Al₂Hf₃Nb (space group P3̄m1), W_Hf (11-fold site), 1 in 18 by r2SCAN meta-GGA (remark: doubtful) => lattice constant c 5.800 Å
monoclinic Y2O3 (space group C2/m), Pb substituting for Y (site 2 of 3), 1 in 12 by mBEEF => net spin moment of the cell 1 μB, largest spin moment on one atom 0.280 μB
Al₂CdCu₄Te₈Zn (space group Amm2) by PET-OMat-S (machine-learned potential) => transverse speed of sound in a polycrystal 1.636 km/s, elastic Debye temperature 179.8 K
ScZn₅Zr₂ (space group I4/mmm), (100) slab, 8.9 Å film by DFT-LDA => density of states within about 0.2 eV of the Fermi level 0.773 states/eV per atom
Br₆FeZr (space group C2/m), S_Br (site 2 of 2), 1 in 24 by HSE06 hybrid DFT (remark: doubtful) => computed widest gap near the Fermi level 1.678 eV
AlCdInO₄ (space group Imma) by TPSS (remark: doubtful: it includes the strain energy of another functional's geometry) => energy of mixing from CdIn2O4 and CdAl2O4 in the Fd-3m structure 33.06 meV/atom
KLiZnTe2 (space group I-4m2), (100) surface, 4.3 Å film by HSEsol => computed band gap 2.7 eV
In3Ga2P5 (space group C2), (100) surface, 13.5 Å film by r2SCAN meta-GGA => ionization potential 4.8 eV
Rh2O3(II)-type Al₂O₃, Br_O (site 1 of 2), 1 in 24 by DFT-LDA => net spin moment of the cell 0.925 μB, largest spin moment on one atom 0.077 μB
hexagonal GeSb₄Te₇ (space group P3̄m1) by r2SCAN meta-GGA => computed widest gap near the Fermi level 0.333 eV, computed gap between filled and empty levels 0.333 eV [experiment: GeSb4Te7 (amorphous): optical gap = 0.5 eV (film, optical transmission)]
LaO₂SbY (space group I4mm), neutral La_Y, 25-atom cell by r2SCAN meta-GGA => density of states within about 0.4 eV of the Fermi level 0.159 states/eV per atom
Al₈Co₂Fe (space group Immm), (001) slab, 15.9 Å film by TM (remark: not the ground state) => net magnetic moment 0.1 μB per atom
Ir₄Mg₃Zr (space group P4/mmm), neutral Mg_Ir, 32-atom cell by HSE06 hybrid DFT => density of states within about 0.4 eV of the Fermi level 0.240 states/eV per atom
O₃Re (space group P6/mmm), (101̄0) slab, 12.3 Å film by HSE06 hybrid DFT => density of states within about 0.2 eV of the Fermi level 0.169 states/eV per atom
TiW₂ (space group I4/mmm), (001) slab, 19.0 Å film by r2SCAN+SOC => density of states within about 0.2 eV of the Fermi level 1.050 states/eV per atom
MoCo8 (space group I4/mmm), (110) surface, 15.8 Å film by GGA-PBEsol => density of states within about 0.2 eV of the Fermi level 1.303 states/eV per atom, spin polarisation near the Fermi level -56.00 %, largest spin moment on one atom 1.492 μB
RbK2H2F (space group I4/mmm), (110) surface, 11.2 Å film by r2SCAN meta-GGA => electron affinity 0.3 eV
AsB₃NP (space group Cm), neutral N_As, 24-atom cell by optB86b-vdW => density of states within about 0.4 eV of the Fermi level 0.087 states/eV per atom
Ag₃Al₅ (space group P2/m) by r2SCAN+rVV10 => density of states within about 0.4 eV of the Fermi level 0.291 states/eV per atom
CN₅Ti₂W₄ (space group P3m1), Cl_C, 1 in 4 by r2SCAN+SOC (remark: doubtful: it includes the strain energy of another functional's geometry) => substitution energy 2.0 eV
Au₈Hf₂Zn (space group C2/m), neutral Znᵢ, 33-atom cell by HSE06 hybrid DFT => density of states within about 0.4 eV of the Fermi level 0.282 states/eV per atom
Fe₂Mg (space group Fd3̄m), neutral V_Mg, 24-atom cell, Mg-rich by HSE06 hybrid DFT (remark: doubtful: it includes the strain energy of another functional's geometry) => formation energy 2.1 eV
Au₄BiSbSr₄ (space group P4/m) by DFT-LDA => formation energy -0.8 eV per atom
BeTe₃Zn₂ (space group Imm2), (100) slab, 8.4 Å film by HSE12 => computed band gap 3.1 eV
Ag₅AlCu₆ (space group Cm), neutral Hᵢ, 36-atom cell by r2SCAN meta-GGA => largest shift of a host atom 0.113 Å
AlY (space group Pm3̄m), (110) slab, 10.1 Å film by r2SCAN meta-GGA => density of states within about 0.2 eV of the Fermi level 0.551 states/eV per atom
Rh₂Sn (space group Pnma), (001) slab, 12.0 Å film by SOGGA => density of states within about 0.2 eV of the Fermi level 0.947 states/eV per atom
Ca₄Ir (space group I4₁/amd), (001) slab, 4.0 Å film by GGA-PBEsol => work function 2.7 eV
LaRuGe (space group P4/nmm), (100) surface, 12.9 Å film by HISS (remark: doubtful: it includes the strain energy of another functional's geometry) => surface energy 1.3 J/m²
AuBaSn (space group Imm2), neutral V_Au, 24-atom cell by r2SCAN meta-GGA => mean outward shift of the defect site's first shell of neighbours 0.072 Å, largest shift of a host atom 0.137 Å
Al4PAs3 (space group P3m1), (11-20) surface, 4.0 Å film by DFT-LDA => electron affinity 3.8 eV
Cu₄Ni₂Pt (space group P1̄) by DFT-LDA (remark: doubtful: it includes the strain energy of another functional's geometry) => formation energy 0.0 eV per atom